SnGe3Pb5C [R3m] was studied in r²SCAN+rVV10, where its density equals 8.459 g/cm³, its mean distance to the nearest neighbour equals 2.615 Å, its lattice constant a equals 3.616 Å, its lattice constant c equals 72.03 Å, its mean distance from C to its nearest neighbour equals 2.241 Å and its mean distance from Pb to its nearest neighbour equals 2.700 Å.

Cd$_2$CoAs$_2$O$_8$ [P$\bar{1}$] was studied in GGA-PBEsol, where its density equals 5.502 g/cm³, its mean distance to the nearest neighbour equals 1.820 Å, its lattice constant a equals 4.913 Å, its lattice constant b equals 5.798 Å, its lattice constant c equals 6.824 Å and its mean distance from Cd to its 5 nearest neighbours equals 2.277 Å.

CoNi3Cu6 [C2] was studied in r²SCAN, where its density equals 9.218 g/cm³, its mean distance to the nearest neighbour equals 2.467 Å, its lattice constant a equals 4.331 Å, its lattice constant b equals 12.58 Å, its lattice constant c equals 4.330 Å and its β of the conventional cell equals 109.7 °.

Zr$_3$VO [Cmcm] was studied in r²SCAN, where its density equals 6.543 g/cm³, its mean distance to the nearest neighbour equals 2.415 Å, its lattice constant a equals 3.301 Å, its lattice constant b equals 11.74 Å, its lattice constant c equals 8.919 Å and its mean distance from V to its 6 nearest neighbours equals 2.845 Å.